crystal  space group  case  method  remark  result
SnGe2SSe5  Cm  -  PET-MAD-S 1.6+D3(BJ) (machine-learned potential)  -  Voigt–Reuss–Hill shear modulus 17.02 GPa; VRH Young's modulus 44.89 GPa; Γ-point frequency of the computational cell's topmost phonon branch 316.6 1/cm; energy relative to the composition-weighted average of Sn₃SSe₅ and Ge₃SSe₅ in their P31m forms 17.76 meV per atom; Poisson's ratio from the Hill-averaged bulk and shear moduli 0.318
F1 O3 P1 Sr1  P2₁/c  (001) surface, film thickness 6.9 Å  HSE06  -  IP 7.98 eV
Cl6 Cs1 Hg1 Tl1  P312  (112̄0) surface, film thickness 13.7 Å  N12-SX  -  computed smallest direct gap 3.597 eV
Pt1 Ta1  Pmma  neutral platinum-on-tantalum antisite (site 1 of 2), supercell of 24 atoms, under tantalum-rich conditions  HSE06  doubtful: it includes the strain energy of another functional's geometry  energy of formation 2.06 eV
Ag1 Al6 Cu1  Fm3̄m  neutral aluminum-on-copper antisite, 32-atom host supercell  HSE06  -  electronic DOS in a window of about ±0.4 eV centered on the Fermi energy 0.344 states/eV per atom
Sc2Pt4AlSi  Amm2  (010) surface, 7.1 Å film  GGA-PBEsol  -  electronic DOS in a window of about ±0.2 eV centered on the Fermi energy 0.479 states/eV per atom
C2 Ge1 Hf4 P1  P6̄m2  (112̄0) surface, film thickness 8.3 Å  rev-vdW-DF2  -  vacuum work function 3.82 eV
AgCu2MnSe4  I-42m  Pb substituting for Ag, 1 in 4  GGA-PBEsol  -  lattice parameter along the a axis 5.661 Å; unit-cell parameter c 10.78 Å; average bond length at the dopant site (4 nearest neighbors) 2.793 Å; volumetric strain based on volume per atom 2.415 %
Cr1 N5 Nb4  I4/m  (100) surface, film thickness 10.3 Å  r²SCAN  doubtful  electronic DOS in a window of about ±0.2 eV centered on the Fermi energy 0.327 states/eV per atom
Al2 As2 In4 P3 Sb1  R3  -  LDA  doubtful: the gap is so narrow that the bands may be crossed or inverted  computed VBM–CBM gap 0.11 eV
As2 Cs2 In2 S1  -  (110)-oriented film, around 12 Å in thickness, indices relative to the ordered structure's axes, outermost Cs exchanged for Tl  HSE06  -  computed smallest direct gap 1.978 eV
Al1 Ca1 Cu1 Zn1  R3m  (112̄0) surface, film thickness 6.4 Å  GGA-PBEsol  -  electronic DOS in a window of about ±0.2 eV centered on the Fermi energy 0.567 states/eV per atom
Ag2 I4 Te1  I4/m  (100) surface, film thickness 12.0 Å  LDA  -  computed smallest direct gap 0.950 eV
Al1 H1 O3 Sr2  I4mm  neutral hydrogen vacancy, 35-atom host supercell  LDA  -  net magnetic moment of the simulation cell (spin only) 1 μB; largest atomic spin magnetic moment 0.199 μB
Ti8Ru3Pd  P4/mmm  neutral Ru vacancy (site 2 of 2), 48-atom cell, from the pure elements  PET-MAD-S 1.6 (machine-learned potential)  -  energy of formation 2.83 eV
Au1 Fe1 Sb4  P2/m  (110) surface, film thickness 6.3 Å  r²SCAN  -  average nearest-neighbor distance ⟨d_NN⟩ 2.472 Å; slab thickness between the outermost nuclei 4.268 Å; shortest interatomic contact 2.412 Å
Ge2 N8 Si3 Zr1  Imm2  neutral zirconium-on-germanium antisite, relative to the pure elements, supercell of 28 atoms  r²SCAN  -  energy of formation -2.41 eV
ThIrBi  F-43m  (110) surface, 9.6 Å film  GGA-PBEsol  -  surface formation energy 1.14 J/m^2
Mn1 Se4 Sn1  C2/m  2D form, N = 2 layers  r2SCAN+rVV10  doubtful  vacuum work function 5.92 eV
Al4 As2 Ga1 N3  P1  -  PET-OMat-S+D3(BJ) (machine-learned potential)  -  bulk elastic modulus 123 GPa
NaCoNi2O6  C2/m  -  r2SCAN+rVV10  -  formation energy -1.31 eV atom⁻¹
AlB2-type YB₂  P6/mmm  substitutional chlorine on the boron site, substituted fraction x = 1/16  r²SCAN  doubtful  ΔE_sub 0.82 eV
Rh3Al4  R-3m  neutral H interstitial, 28-atom cell, Rh-rich  HSE06  doubtful: it includes the strain energy of another functional's geometry  energy of formation -0.03 eV
CaCdPH  P63mc  (11-20) surface, 8.4 Å film  HSE06  -  slab thickness between the outermost nuclei 6.511 Å; shortest interatomic contact 1.823 Å
L12 PdCu₃  Pm3̄m  substitutional germanium on the palladium site, substituted fraction x = 1/8  WC  doubtful: it includes the strain energy of another functional's geometry  ΔE_sub 0.00 eV
Hf5 S6 Se2 Te2  Cm  neutral hafnium self-interstitial, 30-atom host supercell  rVV10  doubtful: it relaxed to a cell whose proportions differ from the given one's by over 8%  electronic DOS in a window of about ±0.4 eV centered on the Fermi energy 0.346 states/eV per atom
Nb5V  C2/m  (010) surface, 13.6 Å film  HSE06  -  computed VBM–CBM gap 0.00 eV
HfZr2NbN4  P2/m  -  OFR2  -  electronic DOS in a window of about ±0.4 eV centered on the Fermi energy 0.370 states/eV per atom
Ge1 Ni3 Si1  P6̄m2  (112̄0) surface, film thickness 5.7 Å  HSE06  doubtful: it includes the strain energy of another functional's geometry  surface formation energy 1.68 J/m^2
AcMoGeO6  P312  neutral H interstitial, 27-atom cell  GGA-PBEsol  -  electronic DOS in a window of about ±0.4 eV centered on the Fermi energy 0.308 states/eV per atom; near-E_F spin polarization 51.38 %; net magnetic moment of the simulation cell (spin only) 3.808 μB; largest atomic spin magnetic moment 1.140 μB
Ag2 Al1 La8  C2/m  (110) surface, film thickness 9.8 Å  r²SCAN  -  surface formation energy 0.89 J/m^2
Ni1 Pd4  -  (001)-oriented film, ~9 Å thick ({100} of the parent cubic lattice), outermost Pd replaced by Pt  PBEsol+DMFT  -  maximum dynamically screened moment of a d shell in the paramagnetic state 0.593 μB; maximum instantaneous local moment of a d shell 1.057 μB; quasiparticle mass enhancement 1.405